Calculated properties

According to r2SCAN+rVV10, tetragonal Bi4Zn3AgBa2 (space group P-4m2) has a Ba 5d projected DOS at the Fermi level (states/eV per Ba atom) of 0.24, an Ag 4d projected DOS at the Fermi level (states/eV per Ag atom) of 0.014, a Zn 3d projected DOS at the Fermi level (states/eV per Zn atom) of 0.006, a Bi 6s projected DOS at the Fermi level (states/eV per Bi atom) of 0.025 and a Bi 6p projected DOS at the Fermi level (states/eV per Bi atom) of 0.31. According to r2SCAN+rVV10, PuCBr (space group C2/m) has a mean Pu Bader volume of 19.3 Å³, a mean C Bader volume of 12.3 Å³ and a mean Br Bader volume of 33.5 Å³. According to r2SCAN, tetragonal AlNiTi2 (space group P4/mmm) has a closest Ti–Ni contact distance of 2.62 Å and a smallest aluminum–aluminum separation d_min of 2.76 Å. At the HSE06 level, triclinic C23H14O3 (space group P-1) shows a calculated band-gap energy of 3.2 eV. According to r2SCAN+rVV10, orthorhombic Bi2Yb (space group Cmcm) has a wavelength of the reflectance dip of 480 nm and a reflectance at the local minimum of the reflection spectrum of 53 %. At the r2SCAN level, CrRu5Al4 (space group P4/mmm) shows an average partial charge on chromium by Bader partitioning of 0.88 e, an average partial charge on ruthenium by Bader partitioning of -1.83 e and an average partial charge on aluminum by Bader partitioning of 2.06 e. According to r2SCAN, orthorhombic Np2Ba2O7 (space group Imma) has a total spin moment (SOC included) of 3.76 μB per formula unit. According to r2SCAN, orthorhombic IrNiLa2Ge4 (space group Amm2) has a CIELAB lightness L* of 73, an a* of 2, a yellowness (b*) of 4 and a C*ab of 5. According to r2SCAN+rVV10 shifted to the HSE06 gap, triclinic C13H14N4O3S (space group P-1) has a refractive index at 589 nm for light polarized at 18° to a of 1.54, an index of refraction at 36° to the b-axis for a wavelength of 589 nm of 1.90 and a n(589 nm) at 15° from c of 1.94. At the r2SCAN level, tetragonal Sn4Au3IrSr2 (space group P-4m2) shows a mean Sr Bader volume of 19.9 Å³, a mean Ir Bader volume of 27.1 Å³, a mean Au Bader volume of 28.0 Å³ and a mean Sn Bader volume of 23.4 Å³. According to HSE06, tetragonal CoK3Cl5 (space group I4/mcm) has a calculated band-gap energy of 4.5 eV. According to r2SCAN, monoclinic Ag5Hf (space group C2/m) has a volume of 18 Å^3/atom.